formula, case, functional, remark, result
amorphous In-Ga-Zn oxide (In:Ga:Zn = 3:1:1), "O atom (bonded to 3 In and 1 Zn; 2.97 Å from the defect) at an O vacancy (charge 0; the missing O was bonded to 2 In and 1 Ga; nearest metals In at 1.4 Å, Ga at 1.8 Å, In at 2.9 Å, In at 3.3 Å and Zn at 3.5 Å)", DFT (r2SCAN), such values missed their lab check; a learned potential made the glass; includes a lasting rearrangement of the glass, nuclear quadrupole coupling constant C_Q of ¹⁷O -3.64 MHz; asymmetry η_Q of the quadrupole coupling tensor 0.88
amorphous In-Ga-Zn oxide (In:Ga:Zn = 1:3:6), "O atom (bonded to 1 In, 1 Ga and 1 Zn; 3.22 Å from the defect) at an O vacancy (charge 0; the missing O was bonded to 1 Ga and 2 Zn; nearest metals Zn at 1.3 Å, Ga at 1.6 Å, Ga at 2.8 Å, Zn at 2.9 Å and Zn at 3.4 Å)", HSE06 on r2SCAN geometries, such values missed their lab check; a learned potential made the glass, nuclear quadrupole coupling constant C_Q of ¹⁷O 4.80 MHz
amorphous In-Ga oxide (In:Ga = 3:1), "O atom (bonded to 2 In and 1 Ga; 1.99 Å from the defect) at interstitial H (charge -1; as a hydroxyl; nearest metals Ga at 2.3 Å, In at 2.6 Å, In at 2.8 Å, Ga at 3.0 Å and In at 3.3 Å)", LAK on r2SCAN geometries, "such values missed their lab check; a learned potential made the glass; the structure isn't a minimum in HSE06; it may ionize in a larger cell; metals trap two of the electrons, and in HSE06 such forms are almost never as stable as charge +1; includes a lasting rearrangement of the glass", nuclear quadrupole coupling constant C_Q of ¹⁷O 5.24 MHz
"amorphous multicomponent oxide with In, Ga and Zn cations in a mole ratio of 1:2:1", "O atom (bonded to 2 In and 1 Zn; 3.48 Å from the defect) at an O vacancy holding one H (charge -1; as H on metal; the missing O was bonded to 2 In and 1 Ga; nearest metals Zn at 1.6 Å, Ga at 1.7 Å, In at 2.3 Å, In at 2.5 Å and In at 3.7 Å)", DFT (r2SCAN), "such values missed their lab check; a learned potential made the glass; metals trap two of the electrons, and in HSE06 such forms are almost never as stable as charge +1", nuclear quadrupole coupling constant C_Q of ¹⁷O -2.87 MHz; asymmetry η_Q of the quadrupole coupling tensor 0.88
amorphous ternary oxide containing gallium and zinc in a mole ratio of 2 to 1, "O atom (bonded to 2 Ga and 1 Zn; 3.20 Å from the defect) at interstitial H (charge +1; as a hydroxyl; nearest metals Zn at 2.3 Å, Ga at 2.4 Å, Ga at 2.9 Å, Zn at 3.0 Å and Ga at 3.1 Å)", HSE06 on r2SCAN geometries, such values missed their lab check; a learned potential made the glass; includes a lasting rearrangement of the glass, nuclear quadrupole coupling constant C_Q of ¹⁷O 5.47 MHz
amorphous ternary oxide containing gallium and zinc in a mole ratio of 1 to 1, "O atom (neighbours Ga at 1.86 Å (which has 4 O), Ga at 1.94 Å (4 O), Zn at 2.10 Å (4 O), Zn at 2.25 Å (5 O); 2.4 Å from the defect) at an O vacancy holding one H (charge +1; as H on metal; the missing O was bonded to 1 Ga and 2 Zn; nearest metals Zn at 2.0 Å, Ga at 2.1 Å, Zn at 2.3 Å, Ga at 2.9 Å and Ga at 3.2 Å)", HSE06 on r2SCAN geometries, "such values missed their lab check; a learned potential made the glass; the sign means little, as η is near 1", nuclear quadrupole coupling constant C_Q of ¹⁷O 2.13 MHz; asymmetry η_Q of the quadrupole coupling tensor 0.90
"amorphous multicomponent oxide with In, Ga and Zn cations in a mole ratio of 4:1:1", "O atom (bonded to 2 In and 1 Ga at 1.82 to 2.14 Å), melt-quench model no. 7, without defects", DFT (r2SCAN), such values missed their lab check; a learned potential made the glass, nuclear quadrupole coupling constant C_Q of ¹⁷O 4.61 MHz; asymmetry η_Q of the quadrupole coupling tensor 0.43
"amorphous multicomponent oxide with In, Ga and Zn cations in a mole ratio of 2:3:1", "O atom (bonded to 3 Ga at 1.84 to 2.32 Å), melt-quench model no. 4, without defects", HSE06 on r2SCAN geometries, such values missed their lab check; a learned potential made the glass, nuclear quadrupole coupling constant C_Q of ¹⁷O 5.07 MHz